First-principles data

free-standing (-111) slab of monoclinic (P21/c) ZrO2 with 3 cation layers, relaxed in-plane lattice parameters, as-cut surface areas, clean surfaces; one-shot HSE06 on r2SCAN+rVV10 orbitals and geometries (remark: not checked against measurements; the k-mesh can miss a band edge); ionisation energy (mean of both faces) 7.68 eV; electron affinity (mean of both faces) 2.42 eV; calculated band gap (counting any surface states) 5.26 eV
polar o-phase (Pca21) HfO2 (101) film with 8 layers of metal ions and vacuum on both sides, polar c axis, 3 HCl adsorbed on each surface per 36 Å² cell, surfaces labeled by the as-cut polarization; one-shot HSE06 on r2SCAN+rVV10 orbitals and geometries (remark: not checked against measurements; the film left that phase as it relaxed, and what it became depends on the search; sensitive to the arrangement of H; the k-mesh can miss a band edge); ionisation energy (polarization's positive face) 8.29 eV; ionisation energy (polarization's negative face) 8.58 eV; electron affinity (polarization's positive face) 2.75 eV; electron affinity (polarization's negative face) 3.04 eV; calculated band gap (counting any surface states) 5.54 eV
polar o-phase (Pca21) Hf0.5Zr0.5O2 (001) film with 6 layers of metal ions and vacuum on both sides, polarization along c, Hf and Zr on alternating planes, (1×2) surface cell of 53 Å² with 1 extra F⁻ on the positive side and 1 F on O sites on the negative side; one-shot HSE06 on r2SCAN+rVV10 orbitals and geometries (remark: not checked against measurements; the k-mesh can miss a band edge); ionisation energy (polarization's positive face) 8.43 eV; ionisation energy (polarization's negative face) 8.52 eV; electron affinity (polarization's positive face) 3.69 eV; electron affinity (polarization's negative face) 3.78 eV; calculated band gap (counting any surface states) 4.74 eV